Formula; Case; Theory; Shortest Sc-Cu distance from the solute [Å]; Bader charge of the Sc solute [e]; Voronoi volume of the Sc solute [Å³]
Sc at the fcc Cu Σ9 (221)[11̄0] symmetric tilt GB; lowest-energy site, one solute atom per 0.77 nm²; r2SCAN; 2.45; 1.58; 14.3